DFT results

| Formula | Case | Functional | min. d(C–W), adsorbate C to surface W [Å] |
|---|---|---|---|
| adsorbed CH₂ on bare W(110) | associative (non-dissociative) adsorption at 0.88 nm⁻² | RPBE | 2.22 |